BiFeO3 (P4mm) by r²SCAN → magnetic moment 0.00 μB/atom [expt.: BiFeO3 (perovskite): saturation moment per atom 0.01 μB (in a saturating field, 5 K, weak ferromagnetism of canted antiferromagnet, epitaxial film, SQUID magnetometry)]